Compound  Space group  Functional  Remark  Result
tetragonal TiCoNi2Ge2  P4mm, tetragonal  optB86b-vdW  doubtful: it includes the strain energy of another functional's geometry  formation energy -0.3 eV per atom
trigonal CdZn5O6  P3m1, trigonal  MACE-MPA-0 (machine-learned potential)  -  formation energy -1.5 eV per atom
tetragonal Nb8Fe  I4/mmm, tetragonal  MACE-MPA-0 (machine-learned potential)  -  bulk modulus 186 GPa
monoclinic PdTeBr  C2/m, monoclinic  HSE06  -  calculated band gap 0.9 eV